Computed values

Compound & Case & Method & Remark & Result \\
\hline
an isolated pair of neutral Si and W atoms & lowest electronic state found, relative to the separate atoms & scalar-relativistic ωB97M-V & not checked against measurements; lacks spin-orbit coupling, which matters here & interaction energy at a separation of 1.5 Å 10.88 eV; interaction energy at a separation of 1.6 Å 5.865 eV; interaction energy at a separation of 1.8 Å 0.299 eV; interaction energy at a separation of 2 Å -2.050 eV; interaction energy at a separation of 2.2 Å -2.679 eV \\
an isolated pair of neutral Zr and Ta atoms & lowest electronic state found, relative to the separate atoms & scalar-relativistic ωB97M-V & not checked against measurements; lacks spin-orbit coupling, which matters here & interaction energy at a separation of 1.1 Å 134.0 eV; interaction energy at a separation of 1.2 Å 83.04 eV; interaction energy at a separation of 1.3 Å 50.70 eV; interaction energy at a separation of 1.4 Å 30.13 eV; interaction energy at a separation of 1.5 Å 17.13 eV; interaction energy at a separation of 1.6 Å 9.072 eV \\
pair of neutral Al and Sn atoms in vacuum & lowest state found, referenced to the free atoms & scalar-relativistic PBE0 & not checked against measurements & interaction energy at a separation of 1.2 Å 46.51 eV; interaction energy at a separation of 1.3 Å 31.48 eV; interaction energy at a separation of 1.4 Å 21.45 eV; interaction energy at a separation of 1.5 Å 14.51 eV; interaction energy at a separation of 1.6 Å 9.598 eV; interaction energy at a separation of 1.8 Å 3.565 eV \\
pair of neutral Co and Ru atoms in vacuum & lowest state found, referenced to the free atoms & scalar-relativistic r2SCAN & not checked against measurements; r2SCAN's free Co atom has a configuration that isn't the lowest in CCSD(T) & interaction energy at a separation of 1.5 Å 5.315 eV; interaction energy at a separation of 1.6 Å 1.919 eV; interaction energy at a separation of 1.8 Å -1.602 eV; interaction energy at a separation of 2 Å -2.669 eV \\
pair of neutral Nb and In atoms in vacuum & lowest state found, referenced to the free atoms & scalar-relativistic LDA & not checked against measurements & interaction energy at a separation of 0.8 Å 576.9 eV; interaction energy at a separation of 0.9 Å 351.2 eV; interaction energy at a separation of 1 Å 222.5 eV; interaction energy at a separation of 1.1 Å 145.4 eV; interaction energy at a separation of 1.2 Å 96.69 eV; interaction energy at a separation of 1.3 Å 64.47 eV \\
an isolated pair of neutral O and Ti atoms & lowest electronic state found, relative to the separate atoms & scalar-relativistic r2SCAN & not checked against measurements; r2SCAN's free Ti atom has a configuration that isn't the lowest in CCSD(T) & interaction energy at a separation of 0.7 Å 121.5 eV; interaction energy at a separation of 0.8 Å 65.07 eV; interaction energy at a separation of 0.9 Å 34.73 eV; interaction energy at a separation of 1 Å 17.57 eV; interaction energy at a separation of 1.1 Å 7.165 eV; interaction energy at a separation of 1.2 Å 0.584 eV \\
pair of neutral B and Ba atoms in vacuum & lowest state found, referenced to the free atoms & scalar-relativistic Hartree-Fock & not checked against measurements & interaction energy at a separation of 0.45 Å 827.4 eV; interaction energy at a separation of 0.5 Å 623.9 eV; interaction energy at a separation of 0.6 Å 366.5 eV; interaction energy at a separation of 0.7 Å 227.0 eV; interaction energy at a separation of 0.8 Å 148.3 eV; interaction energy at a separation of 0.9 Å 99.83 eV \\
pair of neutral Zr and Pd atoms in vacuum & lowest state found, referenced to the free atoms & scalar-relativistic MP2 & not checked against measurements & interaction energy at a separation of 0.9 Å 316.2 eV; interaction energy at a separation of 1 Å 189.5 eV; interaction energy at a separation of 1.1 Å 115.0 eV; interaction energy at a separation of 1.2 Å 70.23 eV; interaction energy at a separation of 1.3 Å 42.66 eV; interaction energy at a separation of 1.4 Å 24.78 eV \\
an isolated pair of neutral K and In atoms & lowest electronic state found, relative to the separate atoms & scalar-relativistic CCSD(T) & not checked against measurements & interaction energy at a separation of 0.3 Å 6464.0 eV; interaction energy at a separation of 0.35 Å 4362.3 eV; interaction energy at a separation of 0.4 Å 3063.2 eV; interaction energy at a separation of 0.45 Å 2224.5 eV; interaction energy at a separation of 0.5 Å 1660.1 eV; interaction energy at a separation of 0.6 Å 977.5 eV \\
an isolated pair of neutral C and Hf atoms & lowest electronic state found, relative to the separate atoms & scalar-relativistic Hartree-Fock & not checked against measurements & interaction energy at a separation of 0.5 Å 659.7 eV; interaction energy at a separation of 0.6 Å 368.5 eV; interaction energy at a separation of 0.7 Å 212.2 eV \\
pair of neutral Li and F atoms in vacuum & lowest state found, referenced to the free atoms & scalar-relativistic CCSD(T) & not checked against measurements & interaction energy at a separation of 0.4 Å 140.6 eV; interaction energy at a separation of 0.45 Å 105.1 eV; interaction energy at a separation of 0.5 Å 81.76 eV; interaction energy at a separation of 0.6 Å 53.47 eV; interaction energy at a separation of 0.7 Å 33.39 eV; interaction energy at a separation of 0.8 Å 18.51 eV \\
pair of neutral Cr and Xe atoms in vacuum & lowest state found, referenced to the free atoms & scalar-relativistic MP2 & not checked against measurements & interaction energy at a separation of 0.45 Å 2820.5 eV; interaction energy at a separation of 0.5 Å 2049.7 eV; interaction energy at a separation of 0.6 Å 1113.0 eV; interaction energy at a separation of 0.7 Å 655.4 eV; interaction energy at a separation of 0.8 Å 412.0 eV; interaction energy at a separation of 0.9 Å 269.2 eV \\